Simulation summary

formula, system, theory, remark, result
"slab model of the orthorhombic Pca21 ZrO₂ (110) surface (free-standing, 8 cation layers)", "unpassivated film, in-plane lattice biaxially strained by -3%, c is the polar axis", one-shot HSE06 on r2SCAN+rVV10 orbitals and geometries, not checked against measurements; it may have no barrier to the lower form; only metastable; the k-mesh can miss a band edge, "electron affinity (from the bulk band edge, face with the higher vacuum level) 2.02 eV; electron affinity (from the bulk band edge, face with the lower vacuum level) 1.16 eV"
freestanding polar orthorhombic (Pmn2_1) HfO₂ (110) slab with 3 cation layers, "indices based on a 3.4 × 5.1 × 3.8 Å unit cell, bare surfaces", one-shot HSE06 on r2SCAN+rVV10 orbitals and geometries, not checked against measurements; the k-mesh can miss a band edge, "electron affinity (from the bulk band edge, mean of both faces) 2.39 eV"
a free-standing (010) film of 3 cation layers cut from monoclinic (P21/c) Hf0.5Zr0.5O2, "Hf and Zr in alternate planes, bare", r2SCAN+rVV10, not checked against measurements; it may have no barrier to the lower form; only metastable; the k-mesh can miss a band edge, "electron affinity (from the bulk band edge, face with the higher vacuum level) 3.60 eV; electron affinity (from the bulk band edge, face with the lower vacuum level) 3.24 eV"